First-principles data

crystal, space group, case, method, calculated band gap [eV]
Mn3NiN, P4/mmm, +1% uniaxial strain along [110], PBE, 0.00
Pb4SSeTe2, R3m, -, B3LYP, 1.54